Within DFT-r2SCAN, Nb3 O8 Ti1 (Cmmm, orthorhombic) is found to have a density of states within about 0.4 eV of the Fermi level of 0.374 states/eV per atom.
Within DFT (LDA), a neutral missing Ga atom (v_Ga) in Ga1 In2 Sb3 (P3m1, trigonal) (in-plane biaxial strain of +2%, (0001) orientation (pseudocubic {111}), 24-atom simulation cell) (remark: doubtful) is found to have a density of states within about 0.4 eV of the Fermi level of 0.306 states/eV per atom.